First-principles data

[r2SCAN meta-GGA] HfZrO₄ (hafnium zirconate) (space group Pc), Mg-H pair (Mg_Hf–Hᵢ), polar orthorhombic phase, Hf and Zr in alternate (001) planes, charge -1, C1 symmetry, local vibrational mode: the highest of 2, mainly a stretch of O-H: anharmonic fundamental frequency in the independent-mode approximation = 3471 1/cm, anharmonic first-overtone frequency = 6768 1/cm, anharmonically corrected fundamental band position after H-to-D exchange = 2557 1/cm, anharmonic H/D frequency ratio = 1.357, anharmonic frequency shift relative to the harmonic value = -4.6 %